First-principles data

At the TM level, rhombohedral Pd₃Ni₃Ag₂AuIn₆ (R3) (remark: doubtful: it includes the strain energy of another functional's geometry) shows a ΔHf of -0.23 eV atom⁻¹.

According to DFT-HSE06, orthorhombic Cd₃Hg₂Te₅ (Imm2) has a calculated smallest direct gap of 0.791 eV.

At the GAM level, rhombohedral CdHg₃S₄ (R3m) (uniaxial [112̄0] strain of +2.4%) shows a V/N of 28.0 Å³ per atom.

At the SevenNet-0 (machine-learned potential) level, tetragonal Pt₂Ni₃ (I4/mmm) shows an isotropic shear modulus μ (Hill approximation) of 63.69 GPa, a Hill-averaged Young's modulus of 175.2 GPa, an elastic constant C11 of 349.5 GPa, an elastic constant C12 of 132.3 GPa, an elastic constant C13 of 222.8 GPa and an elastic constant C33 of 253.7 GPa.

According to PBEsol+DMFT, tetragonal IrNi₅Cu₄ (P4/mmm) has a largest paramagnetic-state d-shell local moment at long times of 0.320 μB, a largest instantaneous d-shell moment m_inst of 1.028 μB and a quasiparticle mass renormalization of 1.782.

According to MN15, SrAs2Se3S (P1) (P1 order with 36% unlike pairs) (remark: doubtful: it includes the strain energy of another functional's geometry) has an energy measured from that of the P1 ordering with an unlike-pair fraction of 54% of 22.84 meV/atom.

According to PET-OMat-S (machine-learned potential), monoclinic NiTlTe (C2/m) has a wavenumber of the lowest-lying optical phonon at the Brillouin zone centre (negative if imaginary) of 47.15 cm^-1.

According to MACE-MPA-0 (machine-learned potential), monoclinic Ca₃TaO₆ (C2/m) (biaxially strained by +4.5% in the (100) plane) has a V/N of 14.8 Å³ per atom.

At the DFT-HSE06 level, Sr2AgTl (P21/m) (on the lattice of Sr2AgAl) shows a N(E) within ~0.2 eV of EF of 0.459 states/eV per atom.

At the DFT-HSE06 level, hexagonal La₆CoSn₂ (P6̄2m) shows a N(E) within ~0.2 eV of EF of 1.021 states/eV per atom.

According to r2SCAN+rVV10, trigonal Ge₂Bi₂S₅ (P3m1) (P3m1 ordering, 21% unlike pairs) has an energy measured from that of the P3̄m1 ordering with an unlike-pair fraction of 29% of 55.23 meV/atom.

At the PET-OMAD-S (machine-learned potential) level, rhombohedral GaAl₃PSb₃ (R3m) shows a ΔHf of -0.14 eV atom⁻¹.

At the mTASK level, Rb2TeSeS4 (P1) (+2.4% uniaxial strain along [001]) (remark: doubtful) shows an effective mass of electrons of 0.93 m₀.

At the DFT-HSE06 level, BaPbNCl (Pmm2) (at 3 GPa) shows a N(E) within ~0.2 eV of EF of 0.175 states/eV per atom and an average band velocity magnitude at EF of 3.621 10⁵ m/s.

At the DFT-r2SCAN level, Sr4PbSeI2 (P2/m) (on the lattice of Ba4PbSeI2) shows a ⟨dNN⟩ of 3.406 Å and an average nearest-neighbor distance at the 6-coordinate Sr site of 3.562 Å.

At the GLLB-SC level, orthorhombic HgF₂ (Pnma) shows an effective mass of electrons of 0.32 m₀.

According to DFT (LDA), tetragonal KLaTi₂O₆ (P4/mmm) has a calculated smallest direct gap of 1.997 eV.

At the DFT-PBEsol level, tetragonal InGe₂ (I4/mmm) (remark: without LO-TO splitting) shows a highest optical phonon frequency at Γ of 122 cm^-1.

At the DFT-HSE06 level, SrAgTeBr (P4/nmm) shows a mass density of 5.809 g/cm³, a ⟨dNN⟩ of 3.011 Å, an a of 4.814 Å, a c lattice constant of 9.941 Å and an average nearest-neighbor distance at the 8-coordinate Br site of 3.247 Å.

According to r2SCAN+rVV10, trigonal PbCo₂F₆ (P3̄1m) (remark: doubtful: it includes the strain energy of another functional's geometry) has a ΔHf of -2.39 eV atom⁻¹.

According to DFT-HSE06, tetragonal Zn₃FeS₄ (I4̄2m) (remark: doubtful: it includes the strain energy of another functional's geometry) has a ΔHf of -0.91 eV atom⁻¹.

According to PET-OMat-S (machine-learned potential), tetragonal HfTiIr₄Zn₂ (I4̄m2) has an isotropic shear modulus μ (Hill approximation) of 66.53 GPa, a Hill-averaged Young's modulus of 180.4 GPa, a highest phonon frequency at q = 0 for the cell used in the calculation of 294.2 cm^-1, an energy measured from that of the P4/mmm ordering with an unlike-pair fraction of 100% of 52.44 meV/atom, a polycrystalline Poisson's ratio ν (Hill average) of 0.356 and a polycrystalline longitudinal elastic wave velocity vl of 4.388 km/s.

At the DFT-HSE06 level, monoclinic InGa₅P₂As₄ (Pm) (biaxially strained by -1.2% in the (001) plane) shows a V/N of 22.5 Å³ per atom.

At the SevenNet-0 (machine-learned potential) level, monoclinic Tl₂AlF₆ (C2/m) (remark: doubtful: it relaxed to a cell whose proportions differ from the given one's by over 8%) shows a ΔHf of -2.52 eV atom⁻¹.

According to DFT (LDA), SrCd2Cl6 (C2/m) has a ΔHf of -1.79 eV atom⁻¹.

At the r2SCAN-L level, rhombohedral Ga₃Se₄ (R3̄m) shows a N(E) within ~0.2 eV of EF of 0.173 states/eV per atom.

According to MS-B86bl, tetragonal VPd₂Au (P4/mmm) (remark: doubtful: it includes the strain energy of another functional's geometry) has a ΔHf of -0.25 eV atom⁻¹.

At the DFT-PBEsol level, rhombohedral TaWTi₃C₅ (R3m) shows a V/N of 10.2 Å³ per atom.

According to DFT-r2SCAN, hexagonal CeZnGe (P6₃/mmc) (remark: doubtful) has a V/N of 22.3 Å³ per atom.

According to DFT (LDA), LiYbAg2P2 (P-3m1) (remark: doubtful: differences from other cells or methods may come from unequal k-meshes, smearings or other settings) has a N(E) within ~0.2 eV of EF of 0.034 states/eV per atom.

According to DFT-r2SCAN, trigonal Ta₄MoSi₃C₈ (P3m1) has a ΔHf of 0.03 eV atom⁻¹.

According to SOGGA, PuS (P63/mmc) (started as NiAs type) has a ΔHf of -1.70 eV atom⁻¹. In the lab, PuS (Fm-3m) shows a formation enthalpy of -105 kcal/mol (298 K).